Simulation summary

AcSBr in P4/nmm, no. 129, uniaxially strained by -2.4% along [001] by r2SCAN meta-GGA => lowest optical phonon at the zone centre (negative if imaginary) 64.30 cm⁻¹, mean electronic relative permittivity 4.465, long-wavelength refractive index (mean over directions) 2.113, birefringence (extraordinary less ordinary index) -0.097
delafossite CuGaO2 in R-3m, +0.8% uniaxial strain along [0001] by DFT-LDA => energy relative to the unstrained cell 0.970 meV/atom, uniaxial stress, positive in tension 3.715 GPa
Rb2CsKAg4S4 in C2/m, no. 12, +2% biaxial strain parallel to (100), zero out-of-plane strain by r2SCAN meta-GGA (remark: without LO-TO splitting) => highest zone-center phonon frequency 247 cm-1
GeSi3 in P-6m2, no. 187, biaxial ε∥ = -2%, (0001) plane by DFT (PBEsol) => volume 20 Å³/atom
BaMoAsO6 in P312 by vdW-DF2 => density of states within about 0.2 eV of the Fermi level 0.219 states/eV per atom, largest spin moment on one atom 0.000 μB
Sc5FePo6 in P-31m, no. 162 by DFT (PBEsol) (remark: not the ground state) => volume 26 Å³/atom
Ni2Al in I4/mmm, no. 139 by HSE06 hybrid DFT => density of states within about 0.2 eV of the Fermi level 0.360 states/eV per atom, mean Fermi velocity 6.223 10⁵ m/s
SrYAuSe3 in Cmcm, no. 63 by HISS => hole mass (harmonic mean over directions) 0.431 m_e
HfPt2O6 in P-31m, no. 162 by r2SCAN meta-GGA => lattice constant a 5.193 Å, lattice constant c 4.378 Å, density 10.80 g/cm³, mean distance to the nearest neighbour 2.023 Å
Lu4SnC2P in P-6m2, no. 187 by PET-OMat-S (machine-learned potential) (remark: without LO-TO splitting) => highest zone-center phonon frequency 495 cm-1
HfTi3Zr4N2 in Fmmm by MS-B86bl => volume 17 Å³/atom
Ba2HfSe4 in I4/mmm, +1% biaxial strain in the (001) plane by r2SCAN meta-GGA => volume 32 Å³/atom
SrCa3S4 in P4/mmm by DFT-LDA (remark: doubtful: it includes the strain energy of another functional's geometry) => formation energy -2.3 eV/atom
stannite-type CZGS, -1.5% biaxial strain parallel to (001), zero out-of-plane strain by r2SCAN meta-GGA => calculated smallest direct gap 0.913 eV; vs measured: unstrained Cu2ZnGeS4 (stannite, I-42m): band gap = 2.25 eV (300 K, direct)
Sc6SiGeC2 in Fm-3m, no. 225, biaxial ε∥ = +0.8%, (001) plane by r2SCAN meta-GGA => density 3.727 g/cm³, mean distance to the nearest neighbour 2.403 Å, shortest distance from Si to its first shell of neighbours 3.138 Å, longest distance from Si to its first shell of neighbours 3.154 Å, strain normal to the (001) plane -0.222 %
Ti2VSi2 in P4/mbm, no. 127, uniaxially strained by -1% along [110] by MS2 => density of states within about 0.2 eV of the Fermi level 0.502 states/eV per atom
CsNaAsH in P3m1, no. 156 by DFT (PBEsol) => volume 28 Å³/atom
MgZn3Se3Te in P3m1, no. 156 by DFT-LDA => hole mass (harmonic mean over directions) 0.234 m_e
Hf3TaC in Pm-3m, no. 221 by SevenNet-l3i5 (machine-learned potential) => shear modulus (Hill average) 42.93 GPa, Young's modulus (Hill average) 116.1 GPa, elastic constant C11 231.8 GPa, elastic constant C12 81.04 GPa, elastic constant C44 28.90 GPa, Poisson's ratio (Hill average) 0.353
Sc2BiO2 in I4/mmm by DFT (PBEsol) => elastic constant C33 130.7 GPa, elastic constant C44 20.20 GPa, Poisson's ratio (Hill average) 0.305, longitudinal speed of sound in a polycrystal 4.533 km/s, transverse speed of sound in a polycrystal 2.399 km/s, elastic Debye temperature 312.1 K
MoRh2Al3 in P4/mmm, no. 123 by PET-MAD-S 1.6 (machine-learned potential) => lowest optical phonon at the zone centre (negative if imaginary) 113.4 cm⁻¹
anti-CdI2-type dititanium monoxide, uniaxially strained by -1% along [1-100] by r2SCAN meta-GGA => lattice constant a 2.933 Å, lattice constant c 4.821 Å, density 5.135 g/cm³, mean distance to the nearest neighbour 2.129 Å, shortest distance from Ti to its first shell of neighbours 2.129 Å, longest distance from Ti to its first shell of neighbours 2.142 Å; vs measured: unstrained Ti2O (anti-CdI2 type, P-3m1): a = 2.96 Å (298 K); unstrained Ti2O (hexagonal, P-3m1): density = 5 g/cm³ (X-ray density)
hexagonal zinc(II) sulfide, biaxial ε∥ = +2%, (10-10) plane by PBEsol+D3(BJ) => calculated smallest direct gap 1.830 eV; vs measured: unstrained ZnS (2H, P63mc): band gap = 3.91 eV (2 K, gap at Gamma)
CsNaIn2Br4 in P2/m, no. 10 by DFT (PBEsol) => formation energy -1.2 eV/atom